Task: estimate the r²SCAN result for MgHfO3 (R3c) (remark: doubtful).
Answer: average nearest-neighbour interatomic distance 2.028 Å